First-principles data

monoclinic HfO2 in P21/c, In on Hf's site next to interstitial H, net spin 1 μB at charge +1 and 0 μB at charge 0 by HISS -> mass-weighted atomic displacement between the relaxed +1 and 0 charge states 3.50 amu^½ Å, max. atomic displacement, +1/0 0.22 Å
amorphous SiO2 with 4.1 OH per nm², band of the O-C stretch of CH3 bonded to O (3 modes per cell) at the reacting site after the step O-H* + Si(nPr)(OMe)3 → O-Si(nPr)(OMe)2* + MeOH, 1.5 nm² cell by r2SCAN+rVV10 (remark: such values missed their lab check in r2SCAN+rVV10; one small patch, and a learned potential made the glass; the product may have lower forms) -> harmonic freq. (intensity-weighted avg.) 1092 cm-1, harmonic wavenumber after deuteration (H → D) 1062 cm-1